Simulation summary

A nanosheet of TiSn4S5Se5 was studied in r2SCAN meta-GGA (remark: doubtful), where its EA equals 5.7 eV. Within Stillinger-Weber (force field), Cd2Zn3S4Se in I-4m2 is found to have a mean atomic volume of 22 Å³ per atom. Within DFT (PBEsol), the neutral F vacancy (2-fold site) in CsPb2F5 in I4/mmm (32-atom cell, chemical potentials of the pure elements) is found to have a formation energy E_f of 5.0 eV. Within DFT (PBEsol), CoNi2Au3Sn6 in C2/m is found to have a mean atomic volume of 19 Å³ per atom. Within r2SCAN meta-GGA, UPd5Al2 in I4/mmm is found to have a density of states within about 0.4 eV of the Fermi energy of 0.505 states/eV per atom, a spin polarization ratio near the Fermi energy of 55.42 % and a largest on-site spin moment of 2.249 μB. Within r2SCAN meta-GGA, a (311) slab of palladium (3.5-Å-thick slab) is found to have a surface energy of 1.7 J/m^2. Measurements on Pd (fcc, Fm-3m) find a mean surface energy of 2.1 J/m². Within HSE12, a (110) slab of SrInP in P4/nmm (9.1-Å-thick slab) (remark: doubtful) is found to have a density of states within about 0.2 eV of the Fermi energy of 0.177 states/eV per atom. A neutral Se vacancy (site 8 of 8) in Pt5SSe8Te in P3m1 (45-atom cell, from the pure elements) was studied in MACE-MPA-0 (machine-learned potential) (remark: doubtful: it includes the strain energy of another functional's geometry), where its formation energy E_f equals 1.2 eV. Within DFT (PBEsol), MoPdRh7 in Imm2 is found to have a mean atomic volume of 14 Å³ per atom. A (11-20) slab of CoAl5 in P-3m1 (8.4-Å-thick slab) was studied in DFT (PBEsol), where its surface energy equals 1.4 J/m^2. A (001) slab of KCl2 in C2/m (8.8-Å-thick slab) was studied in r2SCAN meta-GGA, where its ionization potential (IP) equals 7.4 eV. Within HISS, a (100) slab of Ti5In2Sn in I4/mmm (4.1-Å-thick slab) is found to have a workfunction of 4.3 eV.